[HSE06 on r2SCAN geometries] non-crystalline Ga-Zn oxide of metal composition Ga:Zn = 5:1, Ga atom (bonded to 4 O; to 5 O without the defect; 3.54 Å from the defect) at interstitial H (charge -1; as H on metal; nearest metals Ga at 1.5 Å, Ga at 2.4 Å, Ga at 2.6 Å, Ga at 3.0 Å and Ga at 3.1 Å) (remark: such values missed their lab check; a learned potential made the glass; usually not the lowest form at this charge): ⁷¹Ga C_Q = -24.7 MHz
[LAK on r2SCAN geometries] a-InGaZnO (In:Ga:Zn = 3:2:1), Ga atom (bonded to 4 O; 3.73 Å from the defect) at an O vacancy holding one H (charge +1; as H on metal; the missing O was bonded to 1 In, 1 Ga and 2 Zn; nearest metals Ga at 1.9 Å, Zn at 2.3 Å, In at 2.5 Å, Zn at 2.6 Å and Ga at 3.2 Å) (remark: such values missed their lab check; a learned potential made the glass; includes a lasting rearrangement of the glass): ⁷¹Ga C_Q = -22.3 MHz